| Crystal | Space group | System | Method | Remark | Result |
|---|---|---|---|---|---|
| Ca₂Zn₄Al₃Sn | #21 | - | MACE-MPA-0 (machine-learned potential) | - | shear modulus (Hill average) 30.45 GPa; Young's modulus (Hill average) 76.70 GPa; highest zone-centre vibration of the computed cell 231.8 cm⁻¹; energy of mixing from CaZn2Al2 and CaZn2Sn2 in the I4/mmm structure -0.859 meV/atom; Poisson's ratio (Hill average) 0.259; longitudinal speed of sound in a polycrystal 4.603 km/s |
| Fe2Ga2S5 | P63/mmc | sheet, 2 layers | HISS | not the ground state | largest spin moment on one atom 3.659 μB |
| ScHfAu4 | C2/m | (010) surface, 3.5 Å film | optB88-vdW | - | density of states within about 0.2 eV of the Fermi level 0.848 states/eV per atom |
| Ta₃C₂ (10-11) | #167 | 4.5 Å thin film | DFT (r2SCAN) | - | density of states within about 0.2 eV of the Fermi level 0.567 states/eV per atom |